formula & space group & system & functional & remark & result \\
\hline
TiHfSSe3 & P3m1, #156 & neutral Ti_i center, 24-atom cell, μ_i = μ_i(pure element) & PBE & doubtful: it includes the strain energy of another functional's geometry & formation energy -1.46 eV \\
AlAg & P-6m2, #187 & - & LDA & - & calculated band gap 0.00 eV \\